DFT results

r²SCAN predicts that the 30° Shockley partial dislocation in cubic As1 B1 (space group F$\bar{4}$3m, cubic) (Burgers vector 1/6⟨112⟩, line along ⟨110⟩, glide plane (111), core structure: glide set, with its core atoms paired along the line, dipole array with cores 16 Å apart) (remark: not checked against measurements) has a d$_{min}$(B-As) at the As core of 2.01 Å, a maximum B–As bond length at the As core of 2.19 Å and a d(As-As) at the As core of 2.60 Å.